Simulation summary

Within HSE, Ba2InGaO5 [Cm] is found to have a mean separation ⟨d⟩ between indium and its 5 closest neighbors of 2.119 angstrom and a mean separation ⟨d⟩ between gallium and its 5 closest neighbors of 1.985 angstrom.